## ZnAl2GeSe6 (P1)
r2SCAN+rVV10 results
magnetization M: 0.00 μB per atom

## CrFe3B3 (Pnma, No. 62)
r²SCAN results
largest site-resolved magnetic moment: 2.39 Bohr magnetons
saturation magnetization: 1.52 T
Fermi-level spin polarization magnitude: 18 %
energy of the lowest non-ferromagnetic order relative to the ferromagnetic state: 48 meV per magnetic atom